Calculated properties

AM05 gives ordered K0.5Na0.5Mg0.5Zn0.5P (Pmm2, no. 25) an energy of mixing from KNaMg2P2 and KNaZn2P2 in the P4mm structure of -3.26 meV/atom.